With r2SCAN meta-GGA, we obtain for a random alloy of Ti2Al0.25Sn0.75C in P63/mmc an enthalpy of mixing of -15.7 meV/atom, a solid-solution interaction parameter W of -0.336 eV per shared site, a mass per unit volume of 5.79 g/cm³ and a deviation from Vegard's law, (V − V_Vegard)/V_Vegard of -0.3 %.